DFT results

r2SCAN+U predicts that Ca1 Cu4 O24 Re3 Sr8 [#221] has an electric field gradient V_zz at Sr of -1.56 ×10²¹ V/m², an EFG asymmetry parameter η at the Sr site of 0.00, an abs(C_Q) for Sr of 11.5 MHz, a highest nuclear quadrupole resonance frequency of strontium of 1.92 MHz, an electric field gradient V_zz at Ca of 0.00 ×10²¹ V/m² and an electric field gradient V_zz at Re of -21.6 ×10²¹ V/m².
r2SCAN predicts that Fe3Ni12Cu [P4/mmm] has a volume per atom of 10.8 Å³/atom.
r2SCAN+rVV10 predicts that Bi2 K3 Se6 Y1 [#12] has a 3p orbital population per K atom (occupied states) of 6.0, a K 3p-band center vs. VBM (occupied states) of -13.23 eV, a 4d orbital population per Y atom (occupied states) of 1.7, a 6s orbital population per Bi atom (occupied states) of 2.0, a Bi 6s-band center vs. VBM (occupied states) of -9.71 eV and a 6p orbital population per Bi atom (occupied states) of 2.2.
r2SCAN predicts that Ba2BiCu2S5 [C2/m] has an Im ε_inter at ħω = 3 eV of 1.7 and an Im ε_inter at ħω = 5 eV of 11.
r2SCAN+rVV10 gives La4 N1 P1 Te2 [#10] an Im ε_inter at ħω = 0.5 eV of 20, an Im ε_inter at ħω = 0.75 eV of 8.2, an Im ε_inter at ħω = 1 eV of 9.4, an Im ε_inter at ħω = 1.25 eV of 9.9, an Im ε_inter at ħω = 1.5 eV of 5.5 and an Im ε_inter at ħω = 2 eV of 3.2.
HSE06 predicts that Bi4 Ge1 S7 [#8] has a calculated bandgap energy of 1.31 eV.
r2SCAN gives Ti2VFe [P4/mmm] an electronic density of states at the Fermi level N(E_F) of 0.74 per eV per atom.
r2SCAN predicts that Al1 Rh9 V2 [#123] has a volume per atom of 13.5 Å³/atom.
r2SCAN gives Nb3 Ta1 V1 [#12] a volume per atom of 17.4 Å³/atom.
r2SCAN+rVV10 gives C₂₂H₂₂CoN₈O₆S₂ [#2] an E_hull of 222 meV atom⁻¹, a cohesive energy of 4.95 eV/atom and a crystal density of 1.66 g/cc.
r2SCAN gives La3 Mg1 Pd12 [#123] a 5d-projected local density of states at the Fermi level per eV per lanthanum atom of 0.38, a 4f-projected local density of states at the Fermi level per eV per lanthanum atom of 0.027 and a 4d-projected local density of states at the Fermi level per eV per palladium atom of 0.35.
r2SCAN+U+rVV10 gives Cl6 Co1 K2 Li1 [#164] an electron band mass of 2.30 m0.